Crystal & Space group & Case & Method & Remark & Result \\
\hline
tetragonal P42/nmc phase of Hf$_{0.5}$Zr$_{0.5}$O$_{2}$ with Al (12.5% of cation sites) and Si (6.25% of cation sites), charge-balanced by vacancies on 3.12% of the O sublattice & - & fully relaxed Hf$_{13}$Zr$_{13}$Al$_{4}$Si$_{2}$O$_{62}$ supercell, one special quasi-random structure & r²SCAN & not checked against measurements; the tetragonal cell is distorted, and is tetragonal only on average & smallest of the three pseudocubic lattice parameters 5.012 angstrom; intermediate axis length of the pseudocubic unit cell 5.055 angstrom; long-axis lattice parameter of the pseudocubic cell 5.226 angstrom \\
glassy InGaZnO$_{4}$ & - & O atom (neighbours Ga at 1.80 Å (which has 4 O), Zn at 1.87 Å (4 O), In at 2.20 Å (6 O); 3.53 Å from the defect) at an O vacancy (charge 0; the missing O was bonded to 1 Ga and 2 Zn; nearest metals Zn at 1.8 Å, Zn at 2.4 Å, Ga at 3.5 Å, Zn at 3.6 Å and Zn at 3.6 Å) & HSE06 on r2SCAN geometries & such values missed their lab check; a learned potential made the glass; it may ionize in a larger cell; includes a lasting rearrangement of the glass & ¹⁷O quadrupolar coupling constant C_Q 4.40 MHz; EFG tensor asymmetry 0.81 \\
Ru & P6$_{3}$/mmc & Zr_Ru at the (0001) I2 stacking fault & PBEsol on r2SCAN geometries & not checked against measurements & E$_{seg}$ at the site nearest the fault plane, negative for binding -0.559 eV \\
hexagonal GaN & - & Si$_{N}$, total magnetic moment 0 μB for q = +3 and 1 μB for q = +2 & r²SCAN & it has rearranged away from the named sites; one charge is never the lowest (negative U); the same atoms are lower as another defect; such barriers missed their lab check, and real ones can be far lower & Marcus-theory energy barrier to electron capture, initial charge +3 0.38 eV; classical h⁺ capture barrier (CCD curve crossing, q$_{initial}$ = +2) 0.04 eV; Marcus barrier height for hole trapping at the defect with charge +2 0.03 eV \\
non-crystalline SiO$_{2}$ with free OH at an areal density of 1.4 nm⁻² & - & etch step (*O)3Si(OH) + HF(g) → (*O)2SiF(OH) + *OH (HF breaking the Si-O back bond), initial d(Si-O) = 1.62, 1.63, 1.65, 1.66 Å at the reacting Si, 1.66 Å bond broken, cell area 1.45 nm² & r2SCAN+rVV10 & one patch of a glass that a learned potential made; one site of one small amorphous model; the surface is metastable, as it has a lower form; charges from the smooth valence density & Bader charge of the reacting Si atom at the transition state 3.22 e; Bader charge of the reacting O atom at the transition state -1.54 e; Bader charge of the reacting F atom at the transition state -0.80 e; Bader charge of the reacting H atom at the transition state 0.70 e \\
monoclinic HfO$_{2}$ & - & Mo$_{Hf}$, lowest-energy structure taken separately for each charge & DD-r2SCAN & the supercell may bias an open shell's anisotropy; not checked against measurements & gradient of formation energy against tensile biaxial strain, (001) plane, charge +1, p-type limit (E$_{F}$ at VBM) 123 meV/%; dE_f/dε (uniaxial stress ∥ [100], tensile ε > 0, q = +1, E$_{F}$ = E$_{VBM}$) 71 meV/% \\
gas-phase dissociative electron attachment e⁻ + GaMe2(NMe2) → GaMe(NMe2)⁻ + CH3 & - & - & B2GP-PLYP-D3(BJ)//ωB97X-D3(BJ) & not checked against measurements & thermodynamic threshold energy at 0 K 2.03 eV \\
single Rh adatom at an A-type step on Rh(111) with Ti in every other edge site & - & - & GGA-PBEsol & the added element's arrangement is assumed & closest Ti contact distance at the base of the step 2.45 angstrom; AIM atomic charge at the step's foot -0.25 e; magnitude of the Hirshfeld-partitioned spin moment at the step foot 0.00 μ_B \\